Simulation summary

* fluorinated m-HfO₂(-111) (18.3 F/nm²), one impact of a neutral 25 eV Ar atom, incident at 55° from the normal, on a line that passes 1.85 Å from F 1.2 Å above the top and 0.91 Å from F 0.9 Å above the top, slab at 0 K: r2SCAN molecular dynamics (remark: the total energy wasn't well conserved; one trajectory, not a mean) energy of the most energetic O recoil in the target 1.42 eV, energy of the most energetic Hf recoil in the target 0.64 eV, energy of the most energetic F recoil in the target 8.53 eV